Computed values

DFT (r2SCAN) run on monoclinic AgIrBa₄ (space group C2/c, No. 15) finished: elastic stiffness constant C44 = 1.5 GPa, elastic stiffness constant C55 = 13.8 GPa, elastic stiffness constant C66 = 7.3 GPa, elastic stiffness constant C15 = -1.4 GPa, elastic stiffness constant C25 = -2.2 GPa, elastic stiffness constant C35 = -3.7 GPa
r2SCAN+rVV10 run on orthorhombic InBaP (space group Pnma, No. 62) finished: elastic stiffness constant C11 = 74.5 GPa, elastic stiffness constant C12 = 24.2 GPa, elastic stiffness constant C13 = 24.5 GPa, elastic stiffness constant C22 = 84.3 GPa, elastic stiffness constant C23 = 33.4 GPa, elastic stiffness constant C33 = 80.6 GPa
r2SCAN+U run on monoclinic Fe₂LuO₄ (space group C2/m, No. 12) finished: elastic stiffness constant C46 = -5.6 GPa
r2SCAN+rVV10 run on monoclinic V₂Se₉ (space group C2/c, No. 15) finished: elastic stiffness constant C44 = 2.1 GPa, elastic stiffness constant C55 = 18.8 GPa, elastic stiffness constant C66 = 7.5 GPa, elastic stiffness constant C15 = 9.5 GPa, elastic stiffness constant C25 = 3.5 GPa, elastic stiffness constant C35 = 10.4 GPa
DFT (r2SCAN) run on Pt2NiAl (space group Cmmm) finished: elastic stiffness constant C11 = 378 GPa, elastic stiffness constant C12 = 174 GPa, elastic stiffness constant C13 = 126 GPa, elastic stiffness constant C22 = 270 GPa, elastic stiffness constant C23 = 197 GPa, elastic stiffness constant C33 = 355 GPa
DFT (r2SCAN) run on tetragonal AgPdSc₂ (space group P4/mmm, No. 123) finished: elastic stiffness constant C11 = 145 GPa, elastic stiffness constant C12 = 81.7 GPa, elastic stiffness constant C13 = 86.1 GPa, elastic stiffness constant C33 = 129 GPa, elastic stiffness constant C44 = 39.6 GPa, elastic stiffness constant C66 = 40.4 GPa
DFT (r2SCAN) run on Ti2FePt (space group P4/mmm) finished: elastic stiffness constant C11 = 216 GPa, elastic stiffness constant C12 = 134 GPa, elastic stiffness constant C13 = 141 GPa, elastic stiffness constant C33 = 253 GPa, elastic stiffness constant C44 = 71.7 GPa, elastic stiffness constant C66 = 60.1 GPa
r2SCAN+U run on triclinic Ni₃Mo₂O₁₁Se (space group P-1, No. 2) finished: elastic stiffness constant C45 = 2.5 GPa, elastic stiffness constant C46 = 3.4 GPa, elastic stiffness constant C56 = 4.5 GPa
r2SCAN+rVV10 run on YSc5Sb6 (space group C2/m) finished: elastic stiffness constant C11 = 123 GPa, elastic stiffness constant C12 = 38.0 GPa, elastic stiffness constant C13 = 51.6 GPa, elastic stiffness constant C22 = 123 GPa, elastic stiffness constant C23 = 51.9 GPa, elastic stiffness constant C33 = 109 GPa
DFT (r2SCAN) run on monoclinic Hf₂BaF₁₀ (space group C2/c, No. 15) finished: elastic stiffness constant C11 = 56.1 GPa, elastic stiffness constant C12 = 27.7 GPa, elastic stiffness constant C13 = 44.5 GPa, elastic stiffness constant C22 = 59.4 GPa, elastic stiffness constant C23 = 29.1 GPa, elastic stiffness constant C33 = 63.3 GPa
r2SCAN+rVV10 run on K3BP2 (space group C2/c) finished: elastic stiffness constant C46 = 3.6 GPa
DFT (r2SCAN) run on Sr2CaPd4Ga3 (space group P-4m2) finished: elastic stiffness constant C11 = 89.6 GPa, elastic stiffness constant C12 = 50.8 GPa, elastic stiffness constant C13 = 64.8 GPa, elastic stiffness constant C33 = 93.2 GPa, elastic stiffness constant C44 = 20.5 GPa, elastic stiffness constant C66 = 22.8 GPa